Crystal & System & Method & Remark & Lower limit of log10 of the uptake rate on Si3N4 over that on SiO2 (250 °C) & Lower limit of log10 of the uptake rate on Si3N4 over that on SiO2 (400 °C) & Lower limit of log10 of the uptake rate on Si3N4 over that on SiO2 (550 °C) & Upper limit of log10 of the uptake rate on Si3N4 over that on SiO2 (250 °C) & Upper limit of log10 of the uptake rate on Si3N4 over that on SiO2 (400 °C) & Upper limit of log10 of the uptake rate on Si3N4 over that on SiO2 (550 °C) \\
\hline
amorphous Si3N4 with 4.3 NH2/nm² and 4.3 NH/nm² vs amorphous SiO2 with 4.1 OH/nm² & initial uptake of MoCl5 after the inhibitor acetylacetone (enol) (100 Pa; a full layer wherever it stays), 10 Pa precursor partial pressure & transition-state theory on optB88-vdW//r2SCAN+rVV10 (no better than guessing on published processes) & r2SCAN+rVV10 missed its lab check on sticking probabilities; first steps on ideal surfaces, not a film's selectivity; one patch of a glass that a learned potential made; the limits are for a further step that takes 1 s or no time; the slab has a lower form; this approach missed its lab check on selectivity; uptake on Si3N4 may be too high; uptake on SiO2 may be too low & -52.2 & -41.5 & -34.4 & -30.2 & -24.4 & -20.4 \\